DFT results

With rev-vdW-DF2//r²SCAN+rVV10, we obtain for (1-ethyl-1,4-cyclohexadiene)(ethylbenzene)ruthenium adsorbed on a full inhibitor layer of (dimethylamino)trimethylsilane (bound by SiMe3(NMe2) + H* → SiC3H9* + C2H7N; 2.8 per nm²) on amorphous SiO2 surface with an OH density of 4.1 nm⁻² (surface cell area 1.45 nm²) (remark: not checked against measurements; crowded by its periodic images; one patch of a glass that a learned potential made; the slab has a lower form) a molecular adsorption energy (negative if bound) of -0.60 eV.
Calculations on bis(ethylcyclopentadienyl)ruthenium adsorbed on a full inhibitor layer of bis(dimethylamino)dimethylsilane (bound by SiMe2(NMe2)2 → SiC4H12N* + C2H6N*; 1.3 per nm²), less one molecule per cell, on bare W(110) surface (surface cell area 1.48 nm²) with optB88-vdW//r²SCAN+rVV10 (remark: not checked against measurements) yield a molecular adsorption energy (negative if bound) of -2.76 eV.
Calculations on (dimethylamino)dimethyl(octyl)silane adsorbed on a-Si3N4 with 4.3 NH2/nm² and 4.3 NH/nm² (surface cell area 2.33 nm²) with optB88-vdW//r²SCAN+rVV10 (remark: not checked against measurements; one patch of a glass that a learned potential made; the slab has a lower form) yield a molecular adsorption energy (negative if bound) of -1.34 eV.